Calculated properties

At the PBE+D3(BJ) level, a (110)-oriented surface of tetragonal MgCdTe$_{2}$ (space group I$\bar{4}$2d) (11.4 Å thick) (remark: doubtful: it includes the strain energy of another functional's geometry) shows a specific surface energy of 0.4 J m⁻². According to LDA, an isolated sheet of Sb$_{4}$Se$_{5}$S has a calculated bandgap of 0.9 eV. According to HSE06@PBE, m-HfO$_{2}$ has a calculated largest spacing between adjacent energy levels near the Fermi level of 5.879 eV and a calculated energy of the lowest unoccupied state relative to the highest occupied state of 5.879 eV. As measured, it has a band gap of 5.7 eV (monoclinic). At the PET-OMAD-S (machine-learned potential) level, orthorhombic Pb$_{2}$SSe (space group Pmn2$_{1}$) (remark: doubtful; without LO-TO splitting) shows a top zone-centre optical mode of 176 cm^-1. At the LDA level, a (110)-oriented surface of orthorhombic MnCoB$_{4}$ (space group Pmm2) (7.1 Å thick) (remark: doubtful) shows a work function of 5.4 eV. At the PBEsol level, the neutral point defect V$_{Sb}$ (site 2 of 3) in a sheet of Sb$_{3}$GaSe$_{4}$Te$_{2}$ (pure-element reservoirs, 20-atom supercell) shows an E$_{f}$ of 1.3 eV. At the PBEsol level, a (110) thin film of AlN (~11 Å thick, outermost Al replaced by Ga) shows a calculated E$_{g}$ (direct) of 2.483 eV. According to PET-OMAD-S+D3(BJ) (machine-learned potential), monoclinic MgHgI$_{4}$ (space group P2$_{1}$/m) has a polycrystalline shear modulus in the Voigt-Reuss-Hill approximation of 6.94 GPa, a Young's modulus (Voigt–Reuss–Hill average) of 18.47 GPa and a polycrystalline Poisson's ratio ν (Hill average) of 0.331. According to r²SCAN, rhombohedral SnGe$_{6}$Si$_{3}$ (space group R3m) has a unit-cell parameter a of 4.022 Å and a unit-cell edge length c of 49.44 Å. At the MACE-MPA-0 (machine-learned potential) level, the point defect N$_{C}$ in Ti$_{3}$C$_{2}$Si MAX phase (substituted fraction x = 1/16) shows a substitution energy of -1.8 eV. At the PBEsol level, a (100)-oriented surface of tetragonal CuIn$_{2}$PS$_{2}$ (space group I$\bar{4}$m2) (8.0 Å thick) shows a VBM depth below vacuum of 4.8 eV. According to PBEsol, a (110)-oriented surface of cubic NbNiSi (space group F$\bar{4}$3m) (6.0 Å thick) has a specific surface energy of 2.1 J m⁻². At the PW91 level, a (100)-oriented surface of orthorhombic Pb$_{3}$Se$_{2}$Te (space group Immm) (8.9 Å thick) shows a calculated E$_{g}$ (direct) of 0.868 eV. According to MACE-MPA-0 (machine-learned potential), monoclinic LuScY$_{2}$O$_{6}$ (space group Cm) (remark: doubtful: the cell and its end members may not have kept one structure) has a ΔE$_{mix}$ vs. Cm ScYO$_{3}$ and Cm LuYO$_{3}$ of 12.62 meV/atom. According to HSE06@PBE, the neutral point defect V$_{Se}$ in monoclinic Mg$_{4}$SeTe$_{3}$ (space group Cm) (32 atoms/cell) (remark: doubtful) has a calculated largest spacing between adjacent energy levels near the Fermi level of 1.824 eV. According to PBE, monoclinic GeSiO$_{4}$ (space group P2/c) has a unit-cell parameter a of 4.258 Å, a unit-cell edge length b of 5.256 Å, a unit-cell edge length c of 4.688 Å, a theoretical density of 5.215 g/cc, a mean nearest-neighbor separation of 1.809 Å and a lattice angle β of the conventional cell of 91.30 deg. According to rSCAN, trigonal ZrTe$_{2}$ (space group P$\bar{3}$m1) has a DOS within ~0.2 eV of E$_{F}$ of 0.282 states/eV per atom and an average v$_{F}$ of 5.300 10⁵ m/s. According to r²SCAN+rVV10, MnHfO3 (space group R3c) has a maximum local spin moment of 3.979 μB. According to PBE, the neutral point defect V$_{Al}$ in tetragonal GaAl$_{4}$P$_{5}$ (space group I$\bar{4}$) (30 atoms/cell) has an avg. 1NN radial relaxation around the defect (+ outward, − inward) of -0.018 Å and a maximum host-atom displacement of 0.030 Å. According to PBE, cubic Al$_{4}$Sb$_{3}$As (space group P$\bar{4}$3m) has a theoretical density of 4.014 g/cc, a mean nearest-neighbor separation of 2.591 Å, a unit-cell parameter a of 6.098 Å, an average bond length from As to its 4 closest atoms of 2.541 Å and an average bond length from Sb to its 4 closest atoms of 2.675 Å. At the rev-vdW-DF2 level, a sheet of 3R-MoSe2 (space group R3m) (2 layers) shows an electron effective mass m* of 0.67 m_e. At the PBE level, tetragonal CoCu$_{2}$ (space group I4/mmm) (remark: without LO-TO splitting) shows a top zone-centre optical mode of 236 cm^-1. According to PBE, a (010)-oriented surface of FeB-type YNi (4.1 Å thick) has a specific surface energy of 1.2 J m⁻². According to rVV10, the neutral point defect V$_{Se}$ in rhombohedral GeSb$_{2}$SeTe$_{3}$ (space group R3m) (biaxially strained by -1.5% in the (0001) plane (ordered-cell indices), supercell of 28 atoms) has an avg. 1NN radial relaxation around the defect (+ outward, − inward) of -0.070 Å and a maximum host-atom displacement of 0.157 Å.